clean (010) surface of β-Ga₂O₃, F atom (in F3Si; bonded to Si; one of 2 alike) of reacted SiF4 (split into F3Si (on Ga and O) and F (on Ga)), areal coverage of 0.73 per square nanometer by r²SCAN ΔSCF on r²SCAN+rVV10 geometries (remark: not checked against measurements; the surface is metastable, as it has a lower form; other products may be lower) -> F 1s XPS chemical shift referenced to the F atom bonded to Si in the free SiF₄ molecule -1.20 eV, initial-state contribution to the fluorine 1s chemical shift from fluorine bonded to silicon in SiF₄ vapour 0.04 eV, electronic relaxation part of the fluorine 1s XPS shift, referenced to F attached to Si in SiF₄ vapour -1.24 eV
bare Nb(110), ordered monolayer of the thiol C10H5F17S (R-SH → RS* + ½ H2, R = 1H,1H,2H,2H-perfluorodecyl), 3.26 molecules per nm², 1 per cell by rev-vdW-DF2 (remark: this kind of calculation missed its lab check; such tilts were far too large) -> cant angle of the chains from the surface normal 38 °
SiHCl₃ on Si-terminated C54 TiSi₂(111) with a preadsorbed chlorine density of 10.3 × 10¹⁴ atoms/cm², 1.36 nm² surface supercell by rev-vdW-DF2 (remark: the surface itself rearranges; the layer rearranges into a lower form than its reference; the layer has a lower arrangement that the search missed; may include a further rebuilding of the surface) -> net atoms-in-molecules (AIM) charge of the adsorbate 0.00 e, adsorbate-induced work function change 0.08 eV, wavenumber of the stiffest harmonic adsorbate mode 2217 cm⁻¹
adsorbed N atom on RuAl(110) with mixed Al–Ru termination, N coverage 1.3 atoms/nm², lowest-energy site by RPBE on rescaled rev-vdW-DF2 geometries (remark: the same calculation in rev-vdW-DF2 missed its lab check on pure metals) -> adsorption energy for NH₃(g) + * → N* + 3/2 H₂(g) (negative if exothermic) 0.27 eV
AlN(10-10) surface with every topmost Al capped by one OH and every topmost N by one H, Hf atom (bonded to 4 N, and to O of the surface) of intact adsorbed Hf(NMe2)4, areal coverage of 1.08 per square nanometer by r²SCAN+rVV10 (remark: the surface is metastable, as it has a lower form; at best metastable, as a reacted form is lower) -> distance from Hf to its nearest bonded N neighbour 2.04 Å, largest bonded Hf–N distance 2.11 Å, adsorbate–surface Hf–O bond length 2.40 Å, height relative to the topmost heavy atom of the surface before adsorption 2.4 Å
IrF₆* on CO-precovered Ir(111), 5.8 CO nm⁻², 1.03 nm² surface supercell by r²SCAN+rVV10//rev-vdW-DF2 (remark: the same calculation in rev-vdW-DF2 missed its lab check on clean surfaces) -> adsorbate binding energy (negative = attractive) -3.00 eV
HfO2 [Pca21], Y on Hf's site, charge 0, spin 1/2, about C1 symmetry, nucleus: O with 3 Hf at 2.13 to 2.25 Å and 1 O at 2.34 Å, with the most spin by r²SCAN on HSE06 geometries (remark: a lower, rearranged state exists; the defect's images may have set the spin's place; the electron may be partly the host's own; in a test radical the isotropic part was over 25% off the all-electron value) -> a_iso(¹⁷O) -76.2 MHz, A_dip(¹⁷O) (A∥ = A_iso + 2A_dip) -81.6 MHz
amorphous InZnO_x (In/Zn = 1/3), H atom (neighbours Zn at 1.65 Å (which has 3 O), Zn at 1.78 Å (3 O); nearest O at 2.70 and 2.90 Å) at an O vacancy holding one H (charge +1; as H on metal; the missing O was bonded to 1 In and 3 Zn; nearest metals Zn at 2.0 Å, Zn at 2.1 Å, In at 2.4 Å, Zn at 2.8 Å and Zn at 3.4 Å) by HSE06 on r²SCAN geometries (remark: such values missed their lab check, which had only other elements; a learned potential made the glass; the sign means little, as η is near 1) -> nuclear quadrupole coupling constant C_Q of ²H -0.042 MHz, η_Q 0.95
single Ge adatom, θ-TaN(0001) with full NH coverage in place of the next N by transition-state theory on rev-vdW-DF2 (remark: the same calculation in r2SCAN+rVV10 missed its lab check on barriers; an idealized termination) -> surface-diffusion hop rate per path, lowest-barrier direction, 25 °C 200000 s⁻¹, surface-diffusion hop rate per path, lowest-barrier direction, 100 °C 6e+06 s⁻¹, surface-diffusion hop rate per path, lowest-barrier direction, 250 °C 2.9e+08 s⁻¹, surface-diffusion hop rate per path, lowest-barrier direction, 400 °C 2.5e+09 s⁻¹
GaN(0001), with three Cl for every four top Ga atoms, ligand transfer Cl* + HCOOH → HCOO* + HCl, which hands HCOO to a top Ga atom (originally bonded to 3 N and 2 Cl), 1.05 nm² cell by r²SCAN+rVV10 (remark: this method missed its lab check on barriers; a higher saddle may lie on the way; the polar slab has an unscreened field) -> reaction barrier with respect to the adsorbed reactant 1.29 eV, energy of the TS referenced to the separated reactants 0.48 eV
gas-phase dissociative electron attachment e⁻ + Ti(tBu)(OMe)3 → Ti(OMe)3⁻ + tBu by B2GP-PLYP-D3(BJ)//ωB97X-D3(BJ) (remark: not checked against measurements) -> 0 K thermochemical limit for the reaction 2.24 eV
α-quartz GeO2 [P3121], Al on Ge's site next to F on O's site, charge +1, spin 1/2, about C1 symmetry, nucleus: Ge with 4 O at 1.73 to 1.74 Å, 3.54 Å from the atom with the most spin by r²SCAN on HSE06 geometries (remark: HSE06, which gave the structure, may spread the hole too far; the isotropic part lacks core polarization) -> isotropic component of the germanium-73 hyperfine tensor 2.53 MHz, ⁷³Ge anisotropic hf coupling A_aniso (A∥ = A_iso + 2A_aniso) -0.06 MHz
association complex formed by HfH₂I₂ and BH₃ in the gas phase before they exchange ligands to yield HfH₃I and BH₂I, singlet spin state by r²SCAN-D4//ωB97X-D3(BJ) (remark: not checked against measurements) -> enthalpy change from the free reactants at 298 K -248.2 kJ mol⁻¹
sinoite (Si₂N₂O), Sb_Si, total spin moment of 1 μB in the -2 charge state and 0 μB in the -3 charge state, with a metastable structure in the -2 charge state by HSE06 hybrid DFT (remark: one charge is never the lowest (negative U); the same atoms are lower as another defect) -> mass-weighted displacement ΔQ between charge states -2 and -3 3.10 amu^½ Å, largest atom displacement on changing charge state, -2/-3 0.48 Å
amorphous In-Ga-Zn oxide (In:Ga:Zn = 1:3:6), Zn atom (bonded to 5 O; 3.74 Å from the defect) at an O vacancy (charge 0; the missing O was bonded to 1 Ga and 2 Zn; nearest metals Zn at 1.3 Å, Ga at 1.6 Å, Ga at 2.8 Å, Zn at 2.9 Å and Zn at 3.4 Å) by r2SCAN meta-GGA (remark: such values missed their lab check; a learned potential made the glass) -> QCC C_Q for Zn-67 21.7 MHz, η_Q 0.67
InGaAs₂, primary As recoil, CuAu-ordered ZB, first shell 2 Ga and 2 In, 144 atoms per supercell, 0 K, recoil direction roughly 3° from [1-1-1], 66° off the closest bond, b = 2.3 Å from the As atom 3.7 Å downstream, single run, E_R = 10.9 eV by r2SCAN meta-GGA (remark: not checked against measurements) -> excess potential energy ΔE_pot over the pristine lattice at the trajectory's highest-energy snapshot 9.22 eV
amorphous InGaO_x (In/Ga = 1/1), In atom (with a share of the trapped electrons; neighbours O at 2.11, 2.20, 2.24 and 2.33 Å; nearest metal In at 2.66 Å; 3.5 Å from the defect) at interstitial H (charge -1; as a hydroxyl; nearest metals Ga at 2.3 Å, Ga at 2.6 Å, In at 2.6 Å, Ga at 2.6 Å and In at 2.7 Å) by HSE06 ΔSCF on r²SCAN geometries (remark: not checked against measurements; a learned potential made the glass; metals trap two of the electrons, and in HSE06 such forms are almost never as stable as charge +1; includes a lasting rearrangement of the glass; without the cell's charged background, about 0.2 eV higher per unit of positive charge) -> ΔBE(In 3d) relative to the In mean in the defect-free film -0.46 eV
amorphous InGaZnO4 (cooled at 3 K/ps), O atom (bonded to 2 In and 1 Zn; to 2 In and 2 Zn without the defect; 1.69 Å from the defect) at an O vacancy (charge +2; the missing O was bonded to 2 In and 2 Zn; nearest metals Zn at 2.1 Å, In at 2.2 Å, In at 2.3 Å, Zn at 2.5 Å and Ga at 2.7 Å) by HSE06 on r²SCAN geometries (remark: such values missed their lab check; a learned potential made the glass; includes a lasting rearrangement of the glass) -> ¹⁷O NMR quadrupolar coupling parameter C_Q 5.24 MHz
180° ferroelectric domain wall parallel to (010) in the polar orthorhombic (Pca2_1) phase of ZrO₂, tetragonal mode not reversed, polar layers unshifted, strain ⊥ P: -1.5% along a, 0% along b by LDA on r²SCAN+rVV10 geometries (remark: not checked against measurements; may be far too low, as this method favours a form midway through the step) -> barrier to translate the whole wall by one step with each O remaining in its original cation tetrahedron 20.7 mJ/m²
α-quartz SiO2 [P3221], Hf on Si's site next to P on Si's site, charge 0, spin 1/2, about C1 symmetry by HSE06 hybrid DFT (remark: this charge is never the stable one) -> combined contribution of all hafnium atoms to the net spin magnetisation 0.00 electrons, combined contribution of all oxygen atoms to the net spin magnetisation 0.42 electrons, combined contribution of all phosphorus atoms to the net spin magnetisation 0.55 electrons, combined contribution of all silicon atoms to the net spin magnetisation 0.03 electrons
a single Pt adatom on W(110) under 1.5% of biaxial compression by r²SCAN+rVV10 -> shortest interatomic distance to W at the equilibrium adsorption site (lowest in energy) 2.52 Å, height above the topmost atom of the clean surface at the most stable adsorption site 1.93 Å, Bader partial charge at the energetically preferred site -0.78 e, Hirshfeld spin moment (absolute value) of the adsorbed atom at its global-minimum adsorption site 0.00 μ_B
rhombohedral LaAlO₃, In_La by r²SCAN with HSE06 band edges (remark: such peaks were too low in GaN) -> peak emission energy E_em for hole capture at charge -2 (if radiative) 2.63 eV
gas-phase reaction Rh(CH₂CHCH₂)₃ + PH₃ → Rh(CH₂CHCH₂)₂(PH₂) + CH₃CHCH₂ by PW6B95-D3(BJ)//ωB97X-D3(BJ) (remark: the same calculation in ωB97M-V missed its lab check on activation energies) -> enthalpic barrier at 298 K from infinitely separated reactants along the singlet reaction path 37.6 kJ mol⁻¹
SiF₃* on Si-terminated Mo₃Si(110) precovered with 14.8 Si*/nm², 1.35 nm² surface supercell by RPBE//rev-vdW-DF2 (remark: the same calculation in rev-vdW-DF2 missed its lab check on clean surfaces; the surface itself rearranges; the layer has a lower arrangement that the search missed) -> energy of formation from HF(g), SiH₄(g) and H₂(g) -3.79 eV, coverage-induced change in adsorption energy from the clean surface (positive if weaker) -0.02 eV